r2SCAN+rVV10 gives CoCp2 adsorbed on hydroxylated monoclinic HfO2(001), with 7.6 bridging OH per nm² (0.95 intact molecules per nm²) (remark: not checked against measurements) an adsorption energy (negative if bound) of -0.74 eV.

rev-vdW-DF2//r2SCAN+rVV10 gives the reaction N-H* + Si(NCO)4 → N-Si(NCO)3* + HNCO (first ligand exchange) on β-Si3N4(0001) slab with 6.0 NH2 and 6.0 NH surface sites per nm² (computational cell spanning 1.50 nm^2) (remark: not checked against measurements) an adsorption energy before reaction (negative if bound) of -0.57 eV, a reaction energy (from the separated reactants to the separated products) of -0.46 eV, a reaction energy (from the separated reactants to the adsorbed products, before desorption) of -0.89 eV and a desorption energy of the gaseous product of 0.42 eV.

B3LYP-D4/C-PCM gives the third transition state in the aqueous cleavage of the Si-Si bond of SiH(OH)2-SiH3 (a cluster model of silicon) by F⁻ with NH4⁺ (3 further explicit waters, etchant at 1 mol/L, its parts already together, associative path; at this point: H transfer) a Si-Si distance (bond to the leaving group) of 4.152 Å and a magnitude of the imaginary frequency of 664 cm-1.

DD-PBE0 predicts that Cl_O in amorphous In-Ga-Zn-O (In:Ga:Zn = 1:1:4) (O site, first coordination shell in the undefected structure: 2 Zn (1.91, 1.92 Å) + 1 In (2.08 Å)) (remark: a learned potential made the glass; not checked against measurements; one site in one model; one of its charges may have a lower form; includes a lasting rearrangement of the glass) has a transition level below conduction band (+1/-1) of -0.44 eV.

DFT-r2SCAN predicts that S on O's site next to interstitial Li in alpha-quartz SiO2 (space group P3221) (net spin 0 μB at charge +1 and 1 μB at charge 0) (remark: one charge is never the lowest (negative U); the pair isn't bound at some charges; this method missed its lab check) has a transition level above valence band (+1/0) of 5.89 eV and a transition level below conduction band (+1/0) of 0.72 eV.

DD-PBE0 on HSE06 geometries predicts that a defect pair of interstitial H and a substitutional Mg impurity at the Ti site in rutile titanium dioxide (space group P4_2/mnm, No. 136) (charge 0, spin 1/2, about C1 symmetry, nucleus: Ti with 6 O at 1.84 to 2.09 Å, 2.09 Å from the atom with the most spin) (remark: this charge is never the stable one) has an isotropic ⁴⁷Ti hyperfine coupling a of 3.09 MHz, an axial ⁴⁷Ti hyperfine coupling b (A∥ = a + 2b) of -0.17 MHz, a quadrupole coupling eQVzz/h of ⁴⁷Ti of -20.1 MHz and a net spin on the atom (in its Voronoi cell) of -0.019 electrons.

LAK on r2SCAN geometries gives an H atom (neighbours Zn at 1.56 Å (which has 3 O), Zn at 1.93 Å (4 O), Zn at 2.07 Å (3 O); nearest O at 2.34 and 2.68 Å) at an O vacancy holding one H (charge -1; as H on metal; the missing O was bonded to 1 In and 3 Zn; nearest metals Zn at 1.6 Å, Zn at 1.9 Å, In at 2.1 Å, Zn at 2.5 Å and Zn at 3.1 Å) in amorphous InZnO_x (In/Zn = 1/5) (remark: such values missed their lab check, which had only other elements; a learned potential made the glass; it may ionize in a larger cell; metals trap two of the electrons, and in HSE06 such forms are almost never as stable as charge +1) a quadrupole coupling C_Q of ²H of 0.068 MHz and a field-gradient asymmetry η of 0.37.

DFT-r2SCAN gives a Ga atom (bonded to 4 O at 1.81 to 1.87 Å) in amorphous Ga-Zn oxide (Ga:Zn = 1:2) (defect-free, quenched sample 7) (remark: such values missed their lab check; a learned potential made the glass) a quadrupole coupling C_Q of ⁷¹Ga of 11.5 MHz and a field-gradient asymmetry η of 0.69.

HISS predicts that interstitial O in a-InGaZnO4 at a reduced density of 4.75 g/cm³ (at a site where it rests at charge 0 as a peroxide ion, with O bonded to Ga at 1.90 Å, In at 2.28 Å, and O bonded to Zn at 2.15 Å, In at 2.25 Å, In at 2.26 Å) (remark: a learned potential made the glass; not checked against measurements, and a related check on crystals missed; one site in one model; includes a lasting rearrangement of the glass) has a transition level below conduction band (0/-2) of 1.59 eV.

HSE06 (partly with r2SCAN force constants) + T-matrix and Boltzmann transport predicts that a substitutional Ir impurity at the Ga site in beta-gallium oxide (space group C2/m, No. 12) (octahedral Ga site, neutral charge state, defect concentration 1 × 10²⁰ cm⁻³) (remark: the same calculation in r2SCAN missed its lab check; the longest shear waves are probably too slow) has a mean phonon-defect scattering rate from the force-constant change alone (1 THz) of 0.12 ns⁻¹.

RPBE//rev-vdW-DF2 predicts that the reaction Zr(CH3NCH2)(N(CH3)2)2(Cp)* → Zr(N(CH3)2)2(Cp)* + CH3NCH2* on Al-terminated D023-ZrAl3(110) has an activation barrier from the adsorbed reactant of 0.88 eV.

PBEsol ΔSCF on r2SCAN+rVV10 geometries predicts that a surface Ti atom (bonded to 5 N, and to Cl of the adsorbate; 0.1 Å above the adsorbate-free surface's top heavy atom) beside the adsorbed product of the step TiCl4 → TiCl3* + Cl* on pristine TiN (100) facet (areal coverage of 0.86 per square nanometer) (remark: its lab check passed, but had no case like this; not fully relaxed in its magnetic state; the product may have lower forms) has a core-level Ti 2p3/2 binding-energy shift (relative to the substrate's own line) of 0.49 eV.

DFT-r2SCAN predicts that C interstitial near the nitrided SiO2/4H-SiC interface on the polar faces (0.6 Å into the amorphous SiO2 from interface 2, the C face, (000-1), of 4H-SiC against nitrided SiO2, bonded to 1 N + 1 O + 1 Si at charge +2, bonded to 1 N + 1 O + 2 Si at charge -2) (remark: one site in one model; includes a wider rearrangement of the stack; its depth differs with its charge; the same calculation in HSE06 missed its lab check) has an effective correlation energy U (charge +1) of -0.67 eV and an effective correlation energy U (charge 0) of 3.41 eV.

DD-r2SCAN predicts that a substitutional Mn impurity at the Zr site in baddeleyite (zirconia) (M_tot = 3 μ_B at q = 0, M_tot = 4 μ_B at q = -1) (remark: the host also self-traps holes; such barriers missed their lab check, and real ones can be far lower) has a Marcus capture barrier (hole capture at charge -1) of 0.13 eV.

DFT-r2SCAN predicts that a Zn atom (bonded to 4 O at 1.94 to 2.08 Å) in amorphous In-Ga-Zn oxide (In:Ga:Zn = 2:1:2) (defect-free, quenched sample 7) (remark: such values missed their lab check; a learned potential made the glass) has a quadrupole coupling C_Q of ⁶⁷Zn of -25.2 MHz and a field-gradient asymmetry η of 0.85.

TASK on r2SCAN+rVV10 geometries gives HfS2(P-3m1):Br_S 2.08%, 6.2×10²⁰ cm⁻³ (layered bulk, neutral dopants in a periodic supercell, undoped r2SCAN+rVV10 lattice parameters, without SOC) (remark: the same calculation in HSE06 missed its lab check) a calculated change in the band gap on doping (between the host-like band edges) of 0.017 eV.

RPBE//r2SCAN+rVV10 predicts that the etch step *TaCl2 + *Cl → TaCl3(g) (the Ta is an adatom, and takes Cl from the terrace) on Ta(110) with a terrace Cl density of 4.9 per nm² (in-plane supercell area: 1.23 nm2) (remark: not checked against measurements; the product is barely a minimum) has a reaction energy (to the adsorbed products, before desorption) of 0.63 eV and a desorption energy of the gaseous product of 2.50 eV.

DFT-HSE06 gives N_O near the interface of the SiO2-capped polar faces of GaN (1.3 Å into the amorphous SiO2 from interface 1, the Ga face, (0001), of GaN against SiO2, at a site bonded to 1 Ga + 1 Si, Fermi level at the VBM of GaN, against N2 molecules and O2 molecules) (remark: one site in one model; includes a wider rearrangement of the stack; not converged with the cell's size; not checked against measurements) a formation energy (charge +3) of 1.70 eV.

DFT-r2SCAN gives a Zn atom (bonded to 4 O; to 5 O without the defect; 2.96 Å from the defect) at interstitial H (charge -1; as H on metal; nearest metals In at 2.0 Å, In at 2.1 Å, In at 2.8 Å, In at 3.0 Å and Zn at 3.0 Å) in amorphous InZnO_x (In/Zn = 2/1) (remark: such values missed their lab check; a learned potential made the glass; usually not the lowest form at this charge; includes a lasting rearrangement of the glass) a quadrupole coupling C_Q of ⁶⁷Zn of -36.6 MHz and a field-gradient asymmetry η of 0.85.

r2SCAN-D4//ωB97X-D3(BJ) predicts that the vapor-phase reaction of the amidinate Ir(Me-amd)(CO)2 with CH3OH yielding IrH(Me-amd)(CH3O)(CO)2 (Me-amd: N,N'-dimethylacetamidinate) (remark: the same calculation in ωB97M-V missed its lab check on activation energies) has an activation enthalpy at 298 K (from separated reactants, singlet path) of 121.4 kJ/mol.

DD-r2SCAN predicts that interstitial Ni in Cu2O (cuprous oxide) (space group Pn-3m, No. 224) (minimum-energy geometry along the jump path) (remark: a rival form or path lies close; not checked against measurements) has a relaxation volume (charge 0) of 3.9 Å³.

PBEsol on r2SCAN geometries predicts that a substitutional Mg impurity at the Ta site in TaN (tantalum nitride) (space group P-62m, No. 189) (most stable of the symmetry-inequivalent sites, chemical-potential limits from the pure elements or the onset of spontaneous vacancies, other compounds neglected) (remark: not checked against measurements; may not be converged with the cell's size) has a solution energy (Ta-rich, Mg from bulk Mg) of 0.67 eV and a solution energy (N-rich, Mg from bulk Mg) of -2.02 eV.

HISS gives interstitial F in the Si4O5N2/Si(001) interface region (interface 2, depth 0.6 Å (a-Si4O5N2), coordinated by 1 Si at charge +1 and by 1 Si at charge -1, E_F = Si VBM, F2 reference molecules) (remark: one site in one model; includes a wider rearrangement of the stack; not checked against measurements) a formation energy (charge +1) of -4.49 eV.

DFT-r2SCAN predicts that polar orthorhombic Hf0.5Zr0.5O2 (space group 29) with cation-site Sr at 3.12% and compensating O vacancies on 1.56% of the O sublattice ((001) film, -2% biaxial strain, Zr16Hf15SrO63 SQS cell, homogeneous polarization switching with polar and spacer layers interchanged) (remark: not checked against measurements) has a switching barrier of 64.8 meV per formula unit, an energy of the reversed state relative to the start, with the dopants left in place of 26.3 meV per formula unit and a spontaneous polarization (half the charge switched along c) of 53.7 μC/cm².

DFT-r2SCAN gives a Ga atom (bonded to 5 O; 3.39 Å from the defect) at an O vacancy (charge +2; the missing O was bonded to 2 Ga and 1 Zn; nearest metals Ga at 2.1 Å, Ga at 2.4 Å, Ga at 2.8 Å, Ga at 3.0 Å and Zn at 3.2 Å) in amorphous In-Ga-Zn-O (In:Ga:Zn = 1:4:1) (remark: not checked against measurements; a learned potential made the glass; without the cell's charged background, about 0.2 eV higher per unit of positive charge; with the core hole its sign may differ) an initial-state Ga 1s binding-energy shift (relative to its element's mean in the defect-free film) of 0.15 eV and an initial-state Ga 1s binding-energy shift (relative to the same atom without the defect) of 0.10 eV.

RPBE//rev-vdW-DF2 gives the reaction Ni(CH2CHCH2)2* → Ni(CH2CHCH2)(CH2CHCH)* + H* on Si-terminated NiSi2(111) precovered with 5.2 CH2CHCH2 per nm² (1.15 nm² cell) (remark: the layer has a lower arrangement that the search missed; the layer rearranges into a higher form than its reference, and a lower one may exist; the search may have missed a lower arrangement of the layer; it binds differently on the clean surface) an energy of the transition state less that on the clean surface, both relative to the gas of 3.51 eV.

PW6B95-D3(BJ)//ωB97X-D3(BJ) (ωB97X-V for some structures) gives the reactant complex of the gas-phase ligand exchange MoO2(acac)2 + Al(CH3)3 → MoO2(acac)(CH3) + Al(acac)(CH3)2 (singlet; acac: acetylacetonate) (remark: not checked against measurements) an enthalpy at 298 K relative to the separated reactants of -104.9 kJ/mol.

RPBE//r2SCAN+rVV10 gives the reaction 1/2 O2(g) → O(surface) on H-passivated 4H-SiC(000-1), one H on each outermost C, after 1.0 O per nm² have been taken up (in-plane supercell area: 0.98 nm2) (remark: r2SCAN+rVV10 missed its lab check on metals; a rebuilt layer, which a real surface needn't reach; on the hexagonally stacked one of this polytype's two terraces) a mean reaction energy (from zero up to this coverage) of -1.55 eV.

r2SCAN with HSE06 band edges gives a substitutional vanadium impurity at the Si site in Si2CN4 (silicon carbodiimide nitride) (space group Aea2, No. 41) (remark: less sure for a partly filled d or f shell; the carriers may be the host's own; a charge may not be stable; the host's gap may be too narrow; this method missed its lab check) a transition level above valence band (-1/-2) of 5.22 eV and a transition level below conduction band (-1/-2) of 0.55 eV.

r2SCAN+rVV10 gives a bilayer of GaSe-type Ga2SSe (Se-Ga-Ga-S from the bottom) on GaSe with its upper layer shifted 5/12 of the cell's long diagonal from AbbA AbbA stacking (sites lettered from the bottom, anions in capitals, strained to a common lattice, AbbA BccB is at 1/3) (remark: not checked against measurements) an energy relative to AbbA BccB stacking of 7.23 meV per unit cell, an interlayer spacing between the facing atomic planes of 3.381 Å and an electrostatic potential step (vacuum above minus below) of -233.4 mV.

RPBE//rev-vdW-DF2 gives SiH3Cl adsorbed on Si-terminated PtSi(011) (axes b < a < c) with 15.8 Si per nm² adsorbed beforehand (periodic surface cell of 1.58 square nanometres) (remark: the same calculation in rev-vdW-DF2 missed its lab check on clean surfaces; the search may have missed a lower arrangement of the layer) an adsorption energy (negative if bound) of 0.20 eV and a change in adsorption energy from the clean surface (positive if weaker) of 0.01 eV.

rev-vdW-DF2 gives F at the coincidence interface of Ru(0001) with two sheets of graphene (one solute atom per 0.82 nm², matched at 13:16 surface cells, rotated by 13.9°, graphene strained by -1% and -1%) (remark: not checked against measurements; an idealized interface, with no sites tried inside the graphene) a segregation energy from a substitutional site in bulk Ru (negative if bound) (most stable site) of -3.26 eV.